1. Rh(cyclo[CCHCHCHCH])/Rh(100): rev-vdW-DF2 (remark: an adsorbate's ring lies on the surface, and has nearly left its metal) nearest-neighbor distance from adsorbate Rh to surface Rh 2.53 Å, nearest-neighbour C_ads–Rh_surf distance 2.14 Å, rhodium–carbon bond length in the adsorbate 1.95 Å, longest C-C bond length in the adsorbate 1.47 Å